Computed values

Task: estimate the r2SCAN result for H at an interstitial site in amorphous In-Si oxide (In:Si = 5:1 at. ratio) (N = 155 atoms, sample 5) (remark: a learned potential made the glass; not checked against measurements).
Answer: ⟨E⟩ over all O sites minus E of the most stable configuration found, charge state +1 0.91 eV and SD of the energy over all O sites, q = +1 0.42 eV